Simulation summary

| Compound | Space group | System | Theory | Remark | Result |
|---|---|---|---|---|---|
| interstitial H near the SiO<sub>2</sub>/Si<sub>0.75</sub>Ge<sub>0.25</sub>(001) interface, with the Si<sub>0.75</sub>Ge<sub>0.25</sub> strained to Si | - | 1.9 Å into the amorphous SiO2 from interface 2, bonded to 1 O at charge +1, bonded to 1 Si at charge -1, Fermi level at the VBM of Si0.75Ge0.25, against H2 molecules | HSE06 | one site in one model; not checked against measurements | E^f (q = +1) 0.76 eV |
| bare (111)-oriented copper surface | - | ordered monolayer of the thiol C11H24OS (R-SH → RS* + ½ H2, R = 11-hydroxyundecyl), grafting density 3.64 molecules/nm², 1 per simulation cell | BEEF-vdW on rev-vdW-DF2 geometries | this kind of calculation missed its lab check; without the metal adatoms that real thiolates bind; such changes were mostly too negative | work function shift ΔΦ on coating -1.04 eV |
| Mg(EtCp)2 adsorbed on α-cristobalite SiO2(101) with 4.9 single silanols per nm² | - | coverage 0.61 × 10¹⁴ cm⁻², molecular state | RPBE-D3//r2SCAN+rVV10 | the same calculation in r2SCAN+rVV10 missed its lab check | E<sub>ads</sub> (negative for stable adsorption) -0.78 eV |
| an isolated pair of neutral Hf atoms | - | lowest electronic state found, relative to the separate atoms | scalar-relativistic Hartree-Fock | not checked against measurements; lacks spin-orbit coupling, which matters here | interaction potential at an internuclear distance of 1.8 Å 7.427 eV; interaction potential at an internuclear distance of 2 Å 2.826 eV; interaction potential at an internuclear distance of 2.2 Å 1.245 eV |
| clean bixbyite In<sub>2</sub>O<sub>3</sub>(111) surface | - | surface In atom (bonded to 5 O, and to N of the adsorbate; 0.7 Å below the adsorbate-free surface's top heavy atom; one of 2 alike) beside the adsorbed product of the step SiMe3(NMe2) → SiMe3* + NMe2*, coverage = 0.56/nm2 | PBEsol ΔSCF on r2SCAN+rVV10 geometries | its lab check passed, but had no case like this; the product may have lower forms | In 3d5/2 BE shift from the substrate signal -0.26 eV |
| InAl7N8 | Cm | W on In's site, an ordered alloy | r2SCAN with HSE06 band edges | spin-orbit coupling matters here, and is left out; less sure for a partly filled d or f shell; an unsure finite-size correction; the host's gap may be too narrow | ε(+3/+2) − E<sub>v</sub> 1.75 eV; E<sub>c</sub> − ε(+3/+2) 2.78 eV |
| Co(CH3CH(CH3)NCHCNCH(CH3)CH3) adsorbed on Si-terminated CoSi2(111) | - | - | r2SCAN+rVV10//rev-vdW-DF2 | the same calculation in rev-vdW-DF2 missed its lab check | E<sub>form</sub> using solid Co and CH<sub>4</sub>, NH<sub>3</sub> and H<sub>2</sub> gases as references 6.36 eV |
| clean TiN(100) versus amorphous SiO<sub>2</sub> with a surface OH density of 4.1 per nm² | - | initial uptake of MoO2Br2 after the inhibitor acetylacetone (enol) (100 Pa; a full layer wherever it stays), precursor partial pressure 10 Pa | transition-state theory on optB88-vdW//r2SCAN+rVV10 (no better than guessing on published processes) | r2SCAN+rVV10 missed its lab check on sticking probabilities; first steps on ideal surfaces, not a film's selectivity; one patch of a glass that a learned potential made; the limits are for a further step that takes 1 s or no time; the slab has a lower form; this approach missed its lab check on selectivity; uptake on TiN(100) is rough | lower end of the estimated range of log10 of the TiN(100) versus SiO<sub>2</sub> uptake-rate ratio at 250 °C -11.2; lower end of the estimated range of log10 of the TiN(100) versus SiO<sub>2</sub> uptake-rate ratio at 400 °C -11.6; lower end of the estimated range of log10 of the TiN(100) versus SiO<sub>2</sub> uptake-rate ratio at 550 °C -11.9; upper bound on log10(r_TiN(100)/r_SiO<sub>2</sub>) at 250 °C -1.8; upper bound on log10(r_TiN(100)/r_SiO<sub>2</sub>) at 400 °C -1.6; upper bound on log10(r_TiN(100)/r_SiO<sub>2</sub>) at 550 °C -1.5 |
| pair of neutral Co and Hg atoms in vacuum | - | spin treatment: unrestricted, state: lowest found | scalar-relativistic r2SCAN | - | net unpaired electron count at an internuclear distance of 0.8 Å 1; net unpaired electron count at an internuclear distance of 0.9 Å 1; net unpaired electron count at an internuclear distance of 1.2 Å 3; net unpaired electron count at an internuclear distance of 1.3 Å 1; net unpaired electron count at an internuclear distance of 1.4 Å 1; net unpaired electron count at an internuclear distance of 1.8 Å 3 |
| the reaction cyclo[C(C(C)(CH3))CCHC(CH3)(O)CHCH]* + O* → cyclo[C(C(C)(CH2))CCHC(CH3)(O)CHCH]* + OH* on Ru(10-11) | - | - | rev-vdW-DF2 | - | C-H separation at the saddle point for the dissociating bond 1.45 Å; H-O bond length in the transition state (forming bond) 1.18 Å; imaginary frequency of the transition state (magnitude, rigid slab) 1249 cm⁻¹; net charge on the adsorbate at the saddle point (Bader partitioning) -2.20 e; ΔE<sub>ZPE</sub>‡ for the forward reaction -0.14 eV |
| low-density non-crystalline InGaZnO<sub>4</sub> (mass density 5.24 g/cm³) | - | O atom (neighbours Zn at 1.90 Å (which has 3 O), Ga at 1.96 Å (5 O), In at 2.23 Å (5 O), In at 2.49 Å (5 O); 3.26 Å from the defect) at an O vacancy (charge +2; the missing O was bonded to 1 Ga and 2 Zn; nearest metals Zn at 2.1 Å, Zn at 3.1 Å, Zn at 3.3 Å, Zn at 3.4 Å and In at 3.4 Å) | LAK with a full core hole on r2SCAN geometries | such values missed their lab check; a learned potential made the glass; includes a lasting rearrangement of the glass | change in oxygen K-edge X-ray absorption onset energy from that of the same atom without the defect -0.43 eV; centre-of-gravity shift of the O K-edge absorption spectrum with respect to the same atom in the defect-free cell -0.10 eV |
| strained Si(001)-2x1:H (+3.0% in-plane, negative for compression) | - | reaction Ge2H6(g) + H* → GeH3* + GeH4(g) (exchange with a surface group; the molecule's Ge atom gives one of its own H atoms to the leaving group, and takes the surface's) at a surface Si atom, surface cell area 2.51 nm² | ωB97M-V//r2SCAN+rVV10 | not checked against measurements | activation energy with respect to the adsorbed reactant 1.84 eV; energy of the transition state above the separated reactants 1.31 eV; E<sub>b</sub>,rev referenced to the adsorbed products 1.69 eV; overall energy barrier including desorption (largest rise from any state to a later one) 1.84 eV |